Relaxed structures from a DFT study of the gas-phase reaction Hf(CH3O)3Cp + Si(OH)(NH2)3 → Hf(OSi(NH2)3)(CH3O)2Cp + CH3OH; second reactant: a molecular model of a silanol on nitride, surface modeled: silicon nitride

They can include metastable forms and fragments. Learned potentials proposed many of the starting structures.

The products' complex (8 C, 21 H, 1 Hf, 3 N, 4 O and 1 Si atoms, singlet), relaxed in ωB97X-D3(BJ):
38
pbc="F F F"
Hf 0.111 -0.294 -0.707
C -0.929 -2.633 1.504
H 0.021 -3.189 1.522
H -1.524 -3.01 0.663
H -1.483 -2.789 2.444
O -0.703 -1.241 1.299
C 2.105 1.491 -2.3
H 2.192 2.224 -1.474
H 3.107 1.367 -2.752
H 1.445 1.936 -3.072
O 1.614 0.269 -1.847
C 1.454 -2.883 -1.782
H 0.785 -3.289 -2.566
H 1.98 -3.739 -1.318
H 2.204 -2.239 -2.276
O 0.73 -2.173 -0.818
C -1.421 1.37 -1.849
H -1.059 2.396 -1.921
C -1.18 0.333 -2.786
H -0.595 0.422 -3.701
C -1.782 -0.852 -2.296
H -1.755 -1.831 -2.775
C -2.4 -0.544 -1.056
H -2.936 -1.244 -0.416
C -2.178 0.827 -0.781
H -2.494 1.362 0.114
N 0.659 0.15 3.199
H 0.396 0.256 4.17
H 1.585 -0.262 3.159
Si 0.461 1.591 2.193
N 1.538 2.895 2.422
H 1.605 3.414 3.282
H 2.346 3.001 1.831
N -1.082 2.146 2.7
H -1.39 3.064 2.418
H -1.856 1.504 2.774
O 0.67 1.04 0.701
H -0.244 -0.846 2.097

The reactants' complex (8 C, 21 H, 1 Hf, 3 N, 4 O and 1 Si atoms, singlet), relaxed in ωB97X-D3(BJ):
38
pbc="F F F"
Hf -0.48 0.193 -0.325
C -2.084 -0.663 2.36
H -2.883 -1.296 1.932
H -2.522 0.325 2.595
H -1.773 -1.123 3.316
O -0.989 -0.562 1.491
C 1.859 2.334 -0.967
H 1.357 2.705 -1.881
H 1.868 3.161 -0.231
H 2.91 2.116 -1.234
O 1.241 1.197 -0.448
C -1.167 -1.45 -3.04
H -1.203 -0.576 -3.719
H -2.194 -1.853 -2.955
H -0.547 -2.224 -3.53
O -0.643 -1.12 -1.794
C -2.079 2.017 0.437
H -2.09 2.269 1.498
C -1.26 2.611 -0.543
H -0.528 3.397 -0.366
C -1.525 1.979 -1.786
H -1.044 2.204 -2.739
C -2.551 1.024 -1.573
H -2.987 0.374 -2.328
C -2.882 1.03 -0.203
H -3.625 0.394 0.277
N 3.247 -2.874 1.788
H 4.145 -2.984 1.35
H 2.968 -3.657 2.354
Si 2.251 -1.516 1.557
N 1.226 -1.489 0.103
H 1.767 -1.401 -0.751
H 0.673 -2.335 0.008
N 3.259 -0.17 1.298
H 3.97 0.079 1.967
H 2.834 0.629 0.846
O 1.165 -1.566 2.775
H 0.317 -1.178 2.462
